Au (#225), Sn replacing Au at the coherent twin interface with (111) twin plane / r2SCAN (VASP) / relaxation volume far from the fault: 5.1 Å3
hexagonal GeO2, phosphorus–vacancy complex (P_Ge–V_Ge), lowest-energy structure taken separately for each charge / DD-r2SCAN (remark: depends on the cell's size; not checked against measurements) / relaxation volume of the defect with charge -1, electron chemical potential at the VBM: -39.9 Å3 / ΔV_rel (q = -1, E_F = E_C): -47.5 Å3 / dE_f/dε_∥ ((001) biaxial strain, tension positive, charge state -1, E_F = E_VBM): 193 meV/% / rate of change of the formation energy with uniaxial-stress tensile strain along [100], q = -1, Fermi energy at the valence band edge, lowest value over orientations: -46 meV/% / strain coefficient of the formation energy (tension positive) for uniaxial loading along [100] with free lateral relaxation, most positive over orientations, charge -1, Fermi level at E_V: 171 meV/%
Ti (#194), P bound to a monovacancy, P at a site neighboring 12 Ti / r2SCAN meta-GGA (remark: rough, from a coarse k-mesh) / relaxation volume: -8.1 Å3
Ge, arsenic–indium complex (As_Ge–In_Ge), lowest-energy structure taken separately for each charge / HSE06 hybrid DFT / relaxation volume in charge state 0: 11.8 Å3 / strain derivative of the formation energy in charge state 0 under tensile biaxial strain in the (001) plane: -69 meV/% / lowest slope of formation energy vs. tensile strain among defect orientations, uniaxial stress along [110], charge 0: -36 meV/% / rate of change of the formation energy with uniaxial-stress tensile strain along [110], q = 0, highest value over orientations: -32 meV/%
C (#227), tin–vacancy complex (Sn_C–V_C), lowest-energy structure taken separately for each charge / r2SCAN meta-GGA / relaxation volume of the defect with charge -2, electron chemical potential at the VBM: 11.6 Å3 / ΔV_rel (q = -2, E_F = E_C): 9.9 Å3 / dE_f/dε_∥ ((001) biaxial strain, tension positive, charge state -2, E_F = E_VBM): -581 meV/% / rate of change of the formation energy with uniaxial-stress tensile strain along [110], q = -2, Fermi energy at the valence band edge, lowest value over orientations: -444 meV/% / strain coefficient of the formation energy (tension positive) for uniaxial loading along [110] with free lateral relaxation, most positive over orientations, charge -2, Fermi level at E_V: -130 meV/%
alpha-Al2O3, carbon–germanium complex (C_Al–Ge_Al), lowest-energy structure taken separately for each charge / DD-r2SCAN (remark: not checked against measurements) / relaxation volume of the defect with charge +2, electron chemical potential at the VBM: 2.7 Å3 / ΔV_rel (q = +2, E_F = E_C): 18.8 Å3 / dE_f/dε_∥ ((001) biaxial strain, tension positive, charge state +2, E_F = E_VBM): 215 meV/% / rate of change of formation energy with axial tensile strain, stress applied along [100] only, charge +2, electron chemical potential at the valence band maximum: 76 meV/%
Nb, vanadium at a substitutional site complexed with a monovacancy, most stable configuration on the diffusion path / RPBE (remark: the same calculation in PBEsol missed its lab check) / relaxation volume: -12.4 Å3
AlN, titanium–yttrium complex (Ti_Al–Y_Al), lowest-energy structure taken separately for each charge / r2SCAN meta-GGA (remark: not checked against measurements) / relaxation volume in charge state 0: 16.8 Å3 / strain derivative of the formation energy in charge state 0 under tensile biaxial strain in the (001) plane: -466 meV/% / lowest slope of formation energy vs. tensile strain among defect orientations, uniaxial stress along [100], charge 0: -178 meV/% / rate of change of the formation energy with uniaxial-stress tensile strain along [100], q = 0, highest value over orientations: -161 meV/%
rock-salt TaC (#225), platinum on the tantalum site (Pt_Ta) / DFT (PBEsol) (remark: not checked against measurements) / relaxation volume: 0.8 Å3 / biaxial strain coefficient of the formation energy, (001) plane, tensile strain positive: -30 meV/% / formation energy change per unit tensile strain under [100] uniaxial stress: -13 meV/%
GaAs, tellurium on the arsenic site (Te_As), lowest-energy structure taken separately for each charge / r2SCAN meta-GGA / relaxation volume of the defect with charge +1, electron chemical potential at the VBM: 14.1 Å3 / ΔV_rel (q = +1, E_F = E_C): 31.9 Å3 / dE_f/dε_∥ ((001) biaxial strain, tension positive, charge state +1, E_F = E_VBM): -73 meV/% / rate of change of formation energy with axial tensile strain, stress applied along [110] only, charge +1, electron chemical potential at the valence band maximum: -36 meV/%
rock-salt TiC (#225), magnesium on the titanium site (Mg_Ti) / r2SCAN meta-GGA (remark: not checked against measurements) / relaxation volume: 2.7 Å3 / biaxial strain coefficient of the formation energy, (001) plane, tensile strain positive: -66 meV/% / formation energy change per unit tensile strain under [100] uniaxial stress: -26 meV/%
zinc-blende InP (F-43m), P on In's site next to P on In's site, in its lowest form at each charge / DD-r2SCAN / relaxation volume in charge state 0: -24.2 Å3 / biaxial strain coefficient of the defect formation energy ((001) plane, tensile positive), lowest value over all orientations, charge state 0: 7 meV/% / maximum dE_f/dε over defect orientations for biaxial tensile strain in the (001) plane, charge state 0: 168 meV/% / lowest slope of formation energy vs. tensile strain among defect orientations, uniaxial stress along [110], charge 0: -51 meV/% / rate of change of the formation energy with uniaxial-stress tensile strain along [110], q = 0, highest value over orientations: 131 meV/%